{"formula": "N on O's site with added H near the interface of amorphous Al2O3 on β-Ga2O3(-201)", "case": "3.3 Å into the β-Ga2O3 from interface 1", "xc": "HISS", "remark": "one site in one model; the passivant doesn't stay bonded at the defect; the same calculation in HSE06 missed its lab check", "charge transition level (CTL) +3/+2 with the β-Ga2O3 VBM set to zero [eV]": 1.86, "charge transition level (CTL) +3/0 with the β-Ga2O3 VBM set to zero [eV]": 1.85}
{"formula": "H_i near the interface between amorphous SiO2 and β-Ga2O3(010)", "case": "3.4 Å into the amorphous SiO2 from interface 1, bonded to 1 O at charge +1, bonded to 1 Si at charge -1", "xc": "TASK", "remark": "one site in one model; one charge is only metastable; its depth differs with its charge; the same calculation in HSE06 missed its lab check", "charge transition level (CTL) +1/0 with the β-Ga2O3 VBM set to zero [eV]": 4.85}